Simulation summary

Calculations on the 4H polytype of SiC (P6₃mc) with tin substituted for 6.25% of its carbon atoms (3.0×10²¹ dopants per cm³) (periodic supercell, dopant charge state q = 0, h site next to 4 Si, undoped r2SCAN cell parameters, site point group 3m, SOC not included) with TASK on r2SCAN geometries (remark: not checked against measurements; another form is close in energy, and other methods may prefer it; the doped cell is a semimetal) yield a calculated mean energy of the second-lowest Sn p level in the gap (above the valence band edge) of 2.61 eV, a calculated bottom of the second-lowest Sn p level in the gap (above the valence band edge) of 2.49 eV, a calculated top of the second-lowest Sn p level in the gap (above the valence band edge) of 2.78 eV, a filling of the second-lowest Sn p level in the gap of 16 % and a share on Sn of the second-lowest Sn p level in the gap of 37 %.